Simulation summary

Formula, Symmetry, Case, Functional, Remark, Energy relative to the Pmm2 order with 57% unlike pairs [meV/atom]
Mg3ZnSeS2Te, #25, "Pmm2 configuration, 29% heteroatomic pairs", DFT (r2SCAN), -, -3.541
V2TiReS8, #38, -, DFT (r2SCAN), doubtful: it includes the strain energy of another functional's geometry, 11.77
Mo2ReSnS8, #6, -, DFT (r2SCAN), doubtful: it includes the strain energy of another functional's geometry, -7.438